Ca₂InGa in P4/mmm, No. 123 | r²SCAN | unscreened intraband plasma energy 6.51 eV | ħω of the lowest plasmon 10.93 eV | −ε′/ε″ (633 nm) 1.2 | solar absorptance of an opaque sample 31 % | fraction of daylight transmitted by a 10-nm-thick film 42 % | bandwidth of hyperbolic dispersion 0.00 eV
Ca₂MgSn₅ in Pbam, No. 55 | r²SCAN | magnitude of CQ(Mg) 0.974 MHz | highest Mg NQR frequency 0.287 MHz
K₃TaF₈ in P6₃mc, No. 186 | r²SCAN | average Bader volume per K atom 18.7 Å3 | average Bader volume per Ta atom 8.5 Å3 | average Bader volume per F atom 14.8 Å3
Mn₃Ru in Cmcm, No. 63 | r²SCAN | Curie–Weiss temperature -2030 K
Ca2Pt2Al3Sn in Cm | r²SCAN | B0 72 GPa
Bi₂AuNpO₈ in P-1, No. 2 | r²SCAN | enthalpy of formation -1.57 eV atom⁻¹
Na2CeSbTe4 in P2/m | r2SCAN+rVV10 | enthalpy of formation -1.04 eV atom⁻¹
YCuAuGe₂ in I-4m2, No. 119 | r²SCAN | principal EFG component Vzz at the Ge site 4.49 ×10²¹ V/m² | asymmetry parameter of the electric field gradient at Ge 0.76 | magnitude of CQ(Ge) 21.3 MHz | highest Ge NQR frequency 3.38 MHz